ring-opening step cyclo[C(CC)CHCHCHCH]* -> CHCHCHCHCCC* on the Mo(110) surface; r2SCAN+rVV10//rev-vdW-DF2 (remark: the same calculation in rev-vdW-DF2 missed its lab check); activation barrier from the adsorbed reactant: 0.94 eV
cyclo[CH(SiH)CHCHCHCH]* → cyclo[CH(Si)CHCHCHCH]* + H* on the Si-terminated (111) surface of NiSi₂; rev-vdW-DF2 (remark: this method missed its lab check); activation barrier from the adsorbed reactant: 0.73 eV
Ir(CH₂CHCH₂)* dissociation to Ir(CH₂CHCH)* + H* at the (211) surface of iridium; r2SCAN+rVV10//rev-vdW-DF2 (remark: the same calculation in rev-vdW-DF2 missed its lab check); activation barrier from the adsorbed reactant: 0.44 eV
the reaction SiClN(CH3)2* → SiN(CH3)2* + Cl* on Si-terminated tetragonal MoSi2(112); r2SCAN+rVV10//rev-vdW-DF2 (remark: the same calculation in rev-vdW-DF2 missed its lab check); activation barrier from the adsorbed reactant: 0.55 eV
the reaction Al(CH3)2ClF* → Al(CH3)ClF* + CH3* on Al-terminated RuAl(100); r2SCAN+rVV10//rev-vdW-DF2 (remark: the same calculation in rev-vdW-DF2 missed its lab check); activation barrier from the adsorbed reactant: 0.53 eV
reaction Ti(N(CH3)2)2(CH3)Cl* → Ti(N(CH3)2)2Cl* + CH3* on Al-terminated Al3Ti(110); r2SCAN+rVV10//rev-vdW-DF2 (remark: the same calculation in rev-vdW-DF2 missed its lab check); activation barrier from the adsorbed reactant: 0.55 eV
breakdown of CH₃C(C)CH already adsorbed on tungsten (110) into CH₃CC* and CH*; rev-vdW-DF2 (remark: this method missed its lab check); activation barrier from the adsorbed reactant: 0.39 eV
the reaction SiC* → C* + Si* on Ni-terminated δ-Ni2Si(100) (axes b < a < c); optB88-vdW//rev-vdW-DF2 (remark: the same calculation in rev-vdW-DF2 missed its lab check; the surface itself rearranges); activation barrier from the adsorbed reactant: 0.37 eV
dissociation of SiClN(C(CH₃)(NCH₃))(CH₃)* into SiN(C(CH₃)(NCH₃))(CH₃)* and Cl* on the Si-terminated (011) surface of MnP-type RhSi (axes b < a < c); RPBE//rev-vdW-DF2 (remark: the saddle has no imaginary mode on a rigid slab); activation barrier from the adsorbed reactant: 0.23 eV
surface reaction CNH_ads → NH_ads + C_ads over Ru(101̄5); RPBE//rev-vdW-DF2; activation barrier from the adsorbed reactant: 1.10 eV
breakdown of Al(CH₃)Cl already adsorbed on copper (111) into AlCl* and CH₃*; optB88-vdW//rev-vdW-DF2 (remark: the same calculation in rev-vdW-DF2 missed its lab check); activation barrier from the adsorbed reactant: 0.84 eV
SiF₂I₂* dissociation to SiF₂I* + I* on Si-terminated PtSi(011) (cell axes ordered b < a < c); optB88-vdW//rev-vdW-DF2 (remark: the same calculation in rev-vdW-DF2 missed its lab check; the barrier may be too low, as DFT didn't follow the whole path); activation barrier from the adsorbed reactant: 0.26 eV; energy of the transition state relative to the gas-phase reactant: -0.35 eV
formation of cyclo[CH(SiH)CHCHCHCH]* and H* from cyclo[CH(SiH₂)CHCHCHCH]* on the CoSi(100) facet with Co/Si termination; RPBE//rev-vdW-DF2 (remark: the top lies below the separated reactants or products); activation barrier from the adsorbed reactant: 0.10 eV
H atom transfer from adsorbed CH₂CC to the Si-terminated TaSi₂(101̄2) surface, leaving CHCC*; RPBE//rev-vdW-DF2; activation barrier from the adsorbed reactant: 0.74 eV
dissociation step *Al(CH₃)Cl₂ → *AlCl₂ + *CH₃ on the (110) facet of NiAl terminated by both Al and Ni; rev-vdW-DF2 (remark: this method missed its lab check); activation barrier from the adsorbed reactant: 0.72 eV; energy of the transition state relative to the gas-phase reactant: -0.82 eV
CH₃C(O)NCH* dissociation to CH₃C(O)NC* + H* at the (111) surface of rhodium; rev-vdW-DF2 (remark: this method missed its lab check; the saddle has no imaginary mode on a rigid slab); activation barrier from the adsorbed reactant: 0.48 eV
the reaction SiBr3* → SiBr2* + Br* on Si-terminated C49-TiSi2(021) (axes a < c < b); rev-vdW-DF2 (remark: this method missed its lab check; the saddle is mainly another motion than the bond's breaking); activation barrier from the adsorbed reactant: 0.25 eV
the reaction Ti(NH)Cl2* → TiNCl2* + H* on N/Ti-terminated TiN(100); optB88-vdW//rev-vdW-DF2 (remark: the same calculation in rev-vdW-DF2 missed its lab check); activation barrier from the adsorbed reactant: 1.27 eV
cyclo[CCH₂CH₂CHCHCH₂CH₂CH]* → cyclo[CCH₂CH₂CHCHCHCH₂CH]* + H* on Al-terminated θ-CuAl₂(001); rev-vdW-DF2 (remark: this method missed its lab check); activation barrier from the adsorbed reactant: 1.19 eV
Al(CH₃CH(CH₂)CH₃)2F* → Al(CH₃CH(CH₂)CH₃)2* + F* on the Al-terminated γ-TiAl(110) surface; RPBE//rev-vdW-DF2; activation barrier from the adsorbed reactant: 0.52 eV; energy of the transition state relative to the gas-phase reactant: 0.14 eV
the reaction Al(N(CH3)3)* → Al* + N(CH3)3* on Ni(111); r2SCAN+rVV10//rev-vdW-DF2 (remark: the same calculation in rev-vdW-DF2 missed its lab check); activation barrier from the adsorbed reactant: 1.04 eV
H atom transfer from adsorbed CH₃CH to the Si-terminated CoSi₂(111) surface, leaving CH₂CH*; RPBE//rev-vdW-DF2; activation barrier from the adsorbed reactant: 1.18 eV
splitting of Al(CH₃O)(CH₃)* into Al(CH₃)* and CH₃O* on the Al₃Ta(110) surface with aluminum as the outermost layer; r2SCAN+rVV10//rev-vdW-DF2 (remark: the same calculation in rev-vdW-DF2 missed its lab check); activation barrier from the adsorbed reactant: 0.84 eV
the reaction SiICH3* → CH3* + SiI* on Si-terminated tetragonal WSi2(112); RPBE//rev-vdW-DF2 (remark: the surface itself rearranges; a much lower path may exist); activation barrier from the adsorbed reactant: 1.32 eV
the reaction Al(CH3CH(CH2)CH3)(Me-amd)* → Al(Me-amd)* + CH3CH(CH2)CH3* on Al/Rh-terminated RhAl(110), Me-amd: N,N'-dimethylacetamidinate; rev-vdW-DF2 (remark: this method missed its lab check); activation barrier from the adsorbed reactant: 0.59 eV
reaction Co(CH3NC(CH3)NCH2)(Me-amd)* → Co(Me-amd)* + CH3NC(CH3)NCH2* on Al/Co-terminated CoAl(110), Me-amd: N,N'-dimethylacetamidinate; rev-vdW-DF2 (remark: this method missed its lab check; only an estimate, as no saddle converged); activation barrier from the adsorbed reactant: 0.43 eV